DFT results

[r²SCAN] MgZnO2 (Pmc21) with Sb on 6.25% of the Mg sites (1.3×10²¹ cm⁻³), ordered alloy, periodic array of neutral dopants, at the undoped r2SCAN lattice, site symmetry m, no spin-orbit coupling (remark: the same calculation in HSE06 missed its lab check; another form is close in energy, and other methods may prefer it): calculated doping-induced band gap change between the host-like band edges = 0.327 eV
[LAK on r2SCAN geometries] amorphous phase of In-Ga-Zn-O with 4:1:1 cation stoichiometry, O atom (bonded to 3 In and 1 Ga; 2.81 Å from the defect) at an O vacancy holding one H (charge -1; as H on metal; the missing O was bonded to 3 In; nearest metals In at 2.0 Å, In at 2.1 Å, In at 2.3 Å, In at 3.1 Å and In at 3.3 Å) (remark: such values missed their lab check; a learned potential made the glass; metals trap two of the electrons, and in HSE06 such forms are almost never as stable as charge +1; includes a lasting rearrangement of the glass; the sign means little, as η is near 1): oxygen-17 quadrupolar coupling C_Q = -2.22 MHz
[r²SCAN] amorphous phase of In-Ga-Zn-O with 5:1:6 cation stoichiometry, Zn atom (neighbours O at 1.92, 1.94, 1.96 and 2.10 Å; nearest metal Zn at 3.05 Å; 1.87 Å from the defect) at an O vacancy (charge +2; the missing O was bonded to 1 In, 1 Ga and 2 Zn; nearest metals Zn at 1.9 Å, Zn at 2.2 Å, Ga at 2.4 Å, In at 2.6 Å and Zn at 3.1 Å) (remark: such values missed their lab check; a learned potential made the glass; the sign means little, as η is near 1): nuclear quadrupole coupling constant C_Q of ⁶⁷Zn = 16.9 MHz, quadrupolar asymmetry = 0.99
[DD-r2SCAN] wurtzite ZnO, Ga_Zn-Cu_Zn, in its lowest form at each charge (remark: not checked against measurements): lowest principal value of the force dipole tensor at defect charge q = 0 (positive when it dilates the crystal) = 0.1 eV, intermediate principal elastic dipole component, charge 0 (sign convention: positive = expansive) = 0.7 eV, largest principal value of the elastic dipole tensor in charge state 0 (positive for lattice expansion) = 1.7 eV
[r²SCAN] F on N's site with added H near the interface of SiO2 on the polar faces of GaN, 3.2 Å into the GaN from interface 1, the Ga face, (0001), of GaN against SiO2 (remark: one site in one model; its depth differs with its charge; not checked against measurements): binding energy of H relative to a free H atom (positive if bound), charge state +2 before and after binding = 0.28 eV, binding energy of H relative to a free H atom (positive if bound), charge state +1 before and after binding = 2.79 eV
[DD-PBE0 on r2SCAN geometries] Co atom dissolved interstitially in amorphous ZrO2, charge +1, mean over cells (remark: not checked against measurements; a learned potential made the glass): migration barrier over 10 Å from the lowest-energy site = 2.08 eV
[r²SCAN] amorphous InGaZnO4 of low density (5.24 g/cm³), Ga atom (bonded to 4 O; 3.41 Å from the defect) at an O vacancy with one H 2.6 Å away (charge -1; as H on metal; the missing O was bonded to 2 In and 2 Zn; the metals nearest to the vacant site are In at 1.6 Å, In at 2.0 Å, Zn at 2.2 Å, Zn at 2.3 Å and Ga at 3.4 Å) (remark: such values missed their lab check; a learned potential made the glass; metals trap two of the electrons, and in HSE06 such forms are almost never as stable as charge +1): NQCC C_Q for Ga-71 = 23.6 MHz, quadrupolar asymmetry = 0.12
[HSE06] cubic GaP, Os_Ga, charge 0, spin 1/2, about C3v symmetry, nucleus: P with 4 Ga at 2.36 Å, 5.88 Å from the atom with the most spin, mean of 3 alike: spin density integrated over the atom's Voronoi cell = 0.011 electrons, site-projected net spin of s character (PAW sphere) = 0.002 electrons, net p-electron spin within the atom's projector augmented-wave sphere = 0.005 electrons
[HSE06 on r2SCAN+rVV10 geometries] wz-Al0.75Sc0.25N with Hf and compensating vacancies on 6.25% and 2.08% of the cation lattice sites, respectively, (0001) film at +1% biaxial strain, one quasi-random Al32Sc12Hf3N48 cell, uniform polarization reversal through the layered hexagonal structure (remark: not checked against measurements): ferroelectric switching energy barrier = 146.9 meV per formula unit
[LAK on r2SCAN geometries] amorphous phase of In-Ga-Zn-O with 3:2:1 cation stoichiometry, O atom (bonded to 1 In and 2 Ga at 1.87 to 2.11 Å), defect-free, quenched sample 5 (remark: such values missed their lab check; a learned potential made the glass): oxygen-17 quadrupolar coupling C_Q = 5.31 MHz
[r2SCAN on r2SCAN+rVV10 geometries] hydroxyl-covered β-Ga2O3(010) slab with 5.8 terminal and 5.8 bridging OH per nm² of surface, O atom (in C2H6GaO3; bonded to O and C) of the adsorbed product of the step O-GaMe2* + O3 → O-GaMe(OOOMe)* (earlier: GaMe3 binds at O-H and loses Me as CH4), coverage 0.73 per nm² (remark: the product may have lower forms; less sure, as electrons probably drifted into a level that the hole pulls down): O Bader charge (core-hole state, incl. hole charge) = -0.30 e, adsorbate Bader electron gain in the core-hole state (overstates charge transfer) = 0.20
[PBEsol ΔSCF on HSE06 geometries] SiO2 on Si0.75Ge0.25(110) strained to Si, O atom (bonded to 2 Si at 1.61 to 1.62 Å with an angle of 131°; 2.6 Å from the defect's centre; 5.3 Å into the amorphous SiO2 from the interface) at an O dangling bond (backed by one Si) with F in place of the O (charge 0; 5.8 Å into the amorphous SiO2 from the interface) in a stack (remark: atoms' shifts narrowly missed their lab check; one small model of the interface): O 1s binding energy shift relative to the average inside the defect-free amorphous SiO2 = 0.11 eV, O 1s binding energy shift due to initial-state effects, relative to the line averaged over the interior of the amorphous SiO2 before the defect is introduced = 0.01 eV, O 1s CLS, screening part (ref. mean line inside defect-free a-SiO2) = 0.10 eV
[r²SCAN] cubic BAs, H_i, charge 0, C3v symmetry, local vibrational mode: the 2nd highest of 4, 2-fold degenerate (remark: may lie within the host's longitudinal optical band): kinetic energy fraction of the mode localized on a B neighbor at 1.21 Å from the defect H = 0.62, kinetic energy distribution (KED) fraction for the H atom in the defect = 0.14
[ωB97M-V/SMD//B3LYP-D4] cleavage of the Si–Si bond in the Si cluster model SiH(SiH3)2-SiH3 by aqueous F⁻, 4 further explicit waters, etchant at 1 mol/L, associative path (remark: this method missed its lab check): ΔGPC relative to isolated reactants (T = 25 °C) = -23.2 kJ/mol
[r2SCAN+rVV10] isolated W adatom on Mo(110) with 25% Pb in the top layer (remark: this method missed its lab check on metal adatoms; the adatom is metastable, as it's lower once it enters or rearranges the surface; the added element's arrangement is assumed): adsorption energy relative to the free atom (negative = bound) = -5.543 eV
[rev-vdW-DF2] β-Mo2N, clean (001) surface, ordered monolayer of the phosphonic acid C12H27O3P (R-PO(OH)2 → RPO3H* + ½ H2, R = dodecyl), 3.69 molecules per nm², 2 per cell (remark: this kind of calculation missed its lab check; r2SCAN+rVV10's magnetism here may be an artefact; such tilts were far too large; protons moved, so the layer isn't quite the equation's product): average tail tilt angle from the surface normal = 46.5 degrees
[ωB97M-V//r2SCAN+rVV10] amorphous SiO2 surface with 4.1 OH nm⁻², etch step (*O)2Si(OH)2 + HF(g) + NH3(g) → (*O)2SiF(OH) + H2O(g) + NH3(g) (HF replacing OH, with NH3 as the proton's relay), at a site where one Si atom starts bonded to O at 1.60, O at 1.63, O at 1.64, O at 1.64 Å, 1.45 nm² cell (remark: r2SCAN+rVV10 missed its lab check on barriers; one patch of a glass that a learned potential made; one site of one small amorphous model; the surface is metastable, as it has a lower form): activation energy from the adsorbed state = 0.61 eV, ETS relative to the separated reactants = -1.01 eV, backward barrier from an intermediate = 0.18 eV, overall barrier including desorption (largest rise from any state to a later one) = 1.39 eV
[r²SCAN] amorphous In-Ga oxide (In:Ga = 1:1), O atom (of a hydroxyl; neighbours In at 2.16 Å (which has 5 O), In at 2.36 Å (6 O); H at 0.976 Å; 0.98 Å from the defect) at interstitial H (charge +1; as a hydroxyl; nearest metals In at 2.6 Å, In at 2.6 Å, In at 3.0 Å, In at 3.4 Å and In at 3.4 Å) (remark: such values missed their lab check; a learned potential made the glass): oxygen-17 quadrupolar coupling C_Q = -6.29 MHz, quadrupolar asymmetry = 0.62
[rev-vdW-DF2//r2SCAN+rVV10] fluorinated monoclinic ZrO2(-111), with 18.0 F per nm², reaction Zr(OH)3* + F* → Zr vacancy + ZrF(OH)3(g) at a top Zr atom (originally bonded to 6 F; already out on the surface, 6.4 Å from its lattice site), in a rebuilt form of the surface, 1.33 nm² cell (remark: not checked against measurements; a state may be metastable; includes a rearrangement of the surface; the surface has many rebuilt forms, and lower ones may exist; the surface is metastable, as it has a lower form): etch product desorption energy = 2.68 eV
[r2SCAN+rVV10] clean C54-TiSi2(001), O atom (bonded to C and Si; one of 2 alike) of intact adsorbed Si(OEt)4, coverage 0.64 per nm² (remark: the thin slab distorts; the surface is metastable, as it has a lower form): O–C bond length = 1.42 Å, O–Si bond length = 1.66 Å, Δz above the uppermost heavy atom of the adsorbate-free surface = 3.6 Å
[PBEsol on r2SCAN+rVV10 geometries] perovskite SrTiO3 with 1 Ca for Sr and 1 Zr for Ti in 8 formula units, one quasi-random cell, stress-free, space group P1, pseudocubic axes a ≤ b ≤ c (remark: this method missed its lab check): clamped-ion permittivity ε∞,a = 5.82, b-axis optical permittivity = 5.87, high-frequency dielectric constant along c = 5.76
[optB88-vdW on rev-vdW-DF2 geometries] bare Cu(110), ordered monolayer of the carboxylic acid C5H10O2 (R-COOH → RCOO* + ½ H2, R = butyl) (remark: this kind of calculation missed its lab check): most stable coverage by energy per molecule (among 3.72, 4.46 and 5.58) = 4.46 molecules/nm²
[LC-ωPBE-D3(BJ)/SMD//B3LYP-D4] H3PO4-assisted hydrolysis of the Si–H bond in SiH3-H in aqueous solution, 3 further explicit waters, etchant at 1 mol/L, direct path with no adduct (remark: this method missed its lab check): largest free energy barrier at 25 °C measured from the reactants or any preceding minimum = 125.9 kJ/mol, log10 of the Eyring rate constant per bond (s⁻¹) at 25 °C and 1 M etchant = -9.3
[r²SCAN] amorphous In-Ga-Zn oxide (In:Ga:Zn = 2:1:3), In atom (bonded to 5 O; 2.79 Å from the defect) at interstitial H (charge +1; as a hydroxyl; nearest metals Zn at 2.4 Å, Zn at 2.5 Å, In at 2.5 Å, Ga at 2.7 Å and In at 2.7 Å) (remark: such values missed their lab check, which had only other elements; a learned potential made the glass; includes a lasting rearrangement of the glass): ¹¹⁵In NQCC (C_Q) = -218 MHz, quadrupolar asymmetry = 0.50